Computed values

transition-state theory on r2SCAN+rVV10 (no better than guessing on published processes) predicts that the initial uptake of MoCl5 after the inhibitor benzotriazole (100 Pa; a full layer wherever it stays) on bare W(110) against amorphous Si<sub>3</sub>N<sub>4</sub> having 4.3 NH<sub>2</sub> and 4.3 NH sites per nm² (precursor partial pressure 10 Pa) (remark: this method missed its lab check on sticking probabilities; first steps on ideal surfaces, not a film's selectivity; one patch of a glass that a learned potential made; the limits are for a further step that takes 1 s or no time; the slab has a lower form; this approach missed its lab check on selectivity; uptake on Si3N4 is rough; uptake on W(110) may be too high) has a lower limit of log10 of the uptake rate on W(110) over that on Si3N4 (250 °C) of 11.9, a lower limit of log10 of the uptake rate on W(110) over that on Si3N4 (400 °C) of 10.5, a lower limit of log10 of the uptake rate on W(110) over that on Si3N4 (550 °C) of 9.7, a upper limit of log10 of the uptake rate on W(110) over that on Si3N4 (250 °C) of 24.8, a upper limit of log10 of the uptake rate on W(110) over that on Si3N4 (400 °C) of 20.6 and a upper limit of log10 of the uptake rate on W(110) over that on Si3N4 (550 °C) of 17.9.